Q: What does BEEF-vdW give for Ti₂NiFeO₆ [R3] (remark: doubtful: the cell isn't fully relaxed)?
A: The formation enthalpy is -2.18 eV/atom.

Q: What does PBEsol give for a neutral Si vacancy in PdSc₆Si₂ [P31m] (vs. pure elements, 27 atoms/cell)?
A: The energy of formation is 2.54 eV.

Q: What does LDA give for In replacing Cd in Hg₃CdSe₄ [I4̄2m] (1 of 4 replaced) (remark: doubtful: it includes the strain energy of another functional's geometry)?
A: The substitution energy is 0.15 eV.

Task: estimate the HSE06 result for a neutral Cl vacancy in KCdBiCl6 [P312] (27-atom cell).
Answer: mean outward NN displacement Δr around the defect 0.113 Å and largest atomic shift in the host crystal 0.442 Å

Task: estimate the HSE06 result for a neutral Cu vacancy in Ca2MgCu2 [P-3m1] (30-atom cell).
Answer: DOS near E_F (about ±0.4 eV) 0.544 states/eV per atom

Q: What does HSE06 give for NbZr₂HfN₄ [P4/mmm] (remark: doubtful: it includes the strain energy of another functional's geometry)?
A: The formation enthalpy is -1.63 eV/atom.

Task: estimate the HSE06 result for Sb substituting for Mg in MgV2O4 [Imma] (1 in 4).
Answer: DOS near E_F (about ±0.4 eV) 0.085 states/eV per atom, degree of spin polarisation around E_F 99.59 %, M_tot per cell 17 μ_B and maximum site-projected spin moment 1.861 μ_B

Task: estimate the r²SCAN result for a neutral Mo vacancy (next to 1 Al, 10 Mo and 3 Ti) in AlMo₆Ti [C2/m] (supercell size: 24 atoms).
Answer: DOS near E_F (about ±0.4 eV) 0.810 states/eV per atom

Task: estimate the LDA result for the (100) surface of CdZn4S5 [Imm2] (5.8 Å film).
Answer: electron affinity 4.12 eV

Task: estimate the r²SCAN result for a neutral Sb-on-Al antisite in InAlSb2 [P-4m2] (32-atom cell).
Answer: mean outward NN displacement Δr around the defect 0.267 Å and largest atomic shift in the host crystal 0.268 Å

Q: What does PBEsol give for neutral interstitial C in CuRh₂Zr [P4/mmm] (supercell size: 32 atoms)?
A: The DOS near E_F (about ±0.4 eV) is 0.408 states/eV per atom.

Task: estimate the AM05 result for a neutral Ni vacancy (site 1 of 2) in Ti6Ni7Al16 [Fm-3m] (29-atom cell, from the pure elements) (remark: doubtful: it includes the strain energy of another functional's geometry).
Answer: energy of formation 1.74 eV

Task: estimate the PET-OMat-S (machine-learned potential) result for Ni replacing Al in D03 AlFe₃ (1 of 8 replaced).
Answer: substitution energy 0.98 eV

Q: What does r²SCAN give for Cu2HgSnTe4 [I-42m]?
A: The unit-cell parameter a is 6.264 Å and the c-axis lattice parameter is 12.35 Å.
Measurements on it find a = 6.191 Å (tetragonal).

Task: estimate the PBEsol result for a neutral Mn-on-Se antisite defect in NiMnSe₂O₈ [P3̄m1] (supercell size: 36 atoms) (remark: not the ground state; doubtful: the moment doesn't fit the electron count, so bands are partly filled on this k-mesh).
Answer: M_tot per cell 21.52 μ_B and maximum site-projected spin moment 4.259 μ_B

Q: What does LDA give for Cl replacing I in ZrIBr₂ [Ama2] (1 of 8 replaced)?
A: The DOS near E_F (about ±0.4 eV) is 0.568 states/eV per atom.